DFT results

r2SCAN gives monoclinic Pt3LaBa4O12 (space group #12) a number of electrons in occupied 5d states per Pt atom of 7.5, an occupied Pt 5d band centre relative to EF of -3.95 eV, a number of electrons in occupied 2p states per O atom of 5.0 and an occupied O 2p band centre relative to EF of -2.89 eV.

r2SCAN gives orthorhombic Ga6Ag5Ca3 (space group #71) a ρλ product along the least favorable axis of 27.8 ×10⁻¹⁶ Ω m².

r2SCAN+rVV10 predicts that Rb6HCl2F3 (space group C2/m) has a V/N of 26.7 A^3/atom.

r2SCAN gives orthorhombic Ir5Ru (space group #65) a V/N of 14.1 A^3/atom.

r2SCAN gives trigonal IrPdSrO6 (space group #163) an average Sr Bader charge of 1.71 e, an average Pd Bader charge of 1.54 e, an average Ir Bader charge of 2.26 e and an average O Bader charge of -0.92 e.

HSE06 gives rhombohedral ErKS2 (space group #166) (remark: 4f levels left out) a computed minimum direct band gap of 4.09 eV.

r2SCAN gives orthorhombic CrV2Si6 (space group #21) a C11 of 416 GPa, a C12 of 57.6 GPa, a C13 of 79.3 GPa, a C22 of 392 GPa, a C23 of 77.9 GPa and a C33 of 437 GPa.

r2SCAN gives tetragonal AgRu2La3 (space group #123) a free-carrier plasma frequency of 3.71 eV, a vF,rms of 5.62 ×10⁵ m/s, a ρ0λ product of 21.0 ×10⁻¹⁶ Ω m², a minimum plasma frequency of 3.14 eV, a maximum plasma frequency of 3.97 eV and a ρλ product along the best axis of 18.7 ×10⁻¹⁶ Ω m².

r2SCAN predicts that orthorhombic Ga2La2Ge (space group #63) has a C44 of 45.7 GPa, a C55 of 66.3 GPa and a C66 of 42.5 GPa.

r2SCAN gives orthorhombic UNiBaS3 (space group #63) an EFG Vzz (Ba) of -4.84 ×10²¹ V/m², an EFG asymmetry parameter η at the Ba site of 0.38, a size of the Ba NMR quadrupolar coupling CQ of 27.6 MHz, a highest nuclear quadrupole resonance frequency of barium of 14.2 MHz, an EFG Vzz (Ni) of -1.05 ×10²¹ V/m² and an EFG asymmetry parameter η at the Ni site of 0.67.

r2SCAN+rVV10 predicts that C14H14ClN (space group P-1) has an E_f of -0.07 eV/atom.

r2SCAN gives tetragonal CoFeV2 (space group #123) a reflectivity at 450 nm of 59 %, a reflectivity at 550 nm of 55 %, a reflectivity at 633 nm of 54 % and a reflectivity at 650 nm of 54 %.

r2SCAN+rVV10 gives Rb2MgU2Se6 (space group C2/m) a site-projected magnetic moment of U of 2.03 Bohr magnetons.

r2SCAN predicts that monoclinic Y2ErLi3Se6 (space group #12) (remark: 4f levels left out) has an energy above hull (E_hull) of 0.0 meV/atom and a density of 5.05 g/cc.

r2SCAN gives hexagonal InPtZr (space group #190) a L* of 80, an a* of -1, a b* of 6 and a CIELAB chroma of 7.

r2SCAN+rVV10 shifted to the HSE06 gap predicts that monoclinic C12H12CoO6 (space group #14) has an E_onset (direct absorption, α = 1/μm) of 2.92 eV, a computed optical absorption onset relative to Eg of 0.04 eV, an E_onset (direct absorption, α = 10/μm) of 3.04 eV, a coefficient of direct absorption for 589 nm light of 0.00 per μm and a limiting efficiency of a 0.5-micrometre-thick solar cell based on the direct absorption spectrum of 4.3 %.

r2SCAN predicts that hexagonal Tl3PO4 (space group #173) has a C11 of 21.1 GPa, a C12 of 4.0 GPa, a C13 of 12.4 GPa, a C33 of 39.2 GPa and a C44 of 16.4 GPa.

r2SCAN+U predicts that monoclinic SrV2(PO4)2·2H2O (space group #12) has a conduction-band density-of-states effective mass of 0.51 m_0, a Nc at room temperature of 9.1e+18 cm^-3, a CB1–CB2 separation within the CBM spin channel of 0.87 eV, a valence-band hole effective mass of 9.7 m_0, a valence band DOS mass of 9.6 m_0 and a NV (300 K) of 7.5e+20 cm^-3.

r2SCAN gives tetragonal Al2Pd (space group #139) a bare intraband plasma frequency ħω_p of 6.35 eV, a minimum unscreened ħω_p over polarizations of 3.71 eV, a ħω of the lowest plasmon of 17.57 eV, a −Re(ε)/Im(ε) at a wavelength of 633 nm of 0.08, a solar absorptance of an opaque sample of 38 % and a T_vis of a 10 nm film of 24 %.

r2SCAN predicts that tetragonal InTiRu2 (space group #123) has an average Ru Bader charge of -0.97 e, an average Ti Bader charge of 1.48 e and an average In Bader charge of 0.46 e.

r2SCAN predicts that orthorhombic Ag5CaBa12 (space group #71) has a computed bandgap energy of 0.00 eV.

r2SCAN predicts that rhombohedral RuPu3Ca4N8 (space group #166) has a computed bandgap energy of 0.00 eV.

r2SCAN predicts that monoclinic RhCr (space group #12) has a number of electrons in occupied 3d states per Cr atom of 4.9, an occupied Cr 3d band centre relative to EF of -2.07 eV, a number of electrons in occupied 4d states per Rh atom of 8.3 and an occupied Rh 4d band centre relative to EF of -3.11 eV.

r2SCAN gives cubic Rh3UB (space group #221) a V/N of 14.9 A^3/atom.

r2SCAN+rVV10 shifted to the HSE06 gap gives monoclinic Bi4Al2Sr3 (space group #15) a computed optical absorption onset relative to Eg of 0.51 eV, an E_onset (direct absorption, α = 10/μm) of 1.75 eV, a coefficient of direct absorption for 589 nm light of 24 per μm and a limiting efficiency of a 0.5-micrometre-thick solar cell based on the direct absorption spectrum of 16.0 %.

r2SCAN+rVV10 predicts that AmTe2O5Br (space group I4/mmm) has a number of electrons in occupied 6d states per Am atom of 1.0, an americium 6d band centre (filled states only, valence band top at zero) of -4.54 eV, a number of electrons in occupied 5f states per Am atom of 6.2, an americium 5f band centre (filled states only, valence band top at zero) of -0.85 eV, a number of electrons in occupied 5s states per Te atom of 1.5 and a tellurium 5s band centre (filled states only, valence band top at zero) of -9.86 eV.

r2SCAN predicts that hexagonal Ga6Cu3Y2 (space group #189) has a L* of 77, an a* of 1, a b* of -1 and a CIELAB chroma of 1.

r2SCAN predicts that rhombohedral Zn8RhMg3 (space group #160) has a ρλ product along the least favorable axis of 26.1 ×10⁻¹⁶ Ω m².

r2SCAN+rVV10 predicts that orthorhombic MgCuRbS2 (space group #67) has a conduction-band density-of-states effective mass of 0.48 m_0, a Nc at room temperature of 8.4e+18 cm^-3, an energy difference between the first and second conduction bands of 0.35 eV, a valence-band hole effective mass of 1.4 m_0, a valence band DOS mass of 3.2 m_0 and a NV (300 K) of 1.4e+20 cm^-3.

r2SCAN+rVV10 predicts that trigonal Rh2Pt3Se10 (space group #164) has a platinum 5d density of states at the Fermi energy per eV per platinum atom of 0.065, a rhodium 4d density of states at the Fermi energy per eV per rhodium atom of 0.51 and a selenium 4p density of states at the Fermi energy per eV per selenium atom of 0.31.

r2SCAN+rVV10 predicts that orthorhombic OsRbCl2F6 (space group #59) has an energy above hull (E_hull) of 84 meV/atom, an energy of cohesion of 3.64 eV/atom, a density of 3.91 g/cc and a DFT+SOC formation energy of -1.908 eV/atom.

r2SCAN predicts that cubic Mo6GeSi (space group #200) has a reflectivity at 450 nm of 60 %, a reflectivity at 550 nm of 58 %, a reflectivity at 633 nm of 58 % and a reflectivity at 650 nm of 58 %.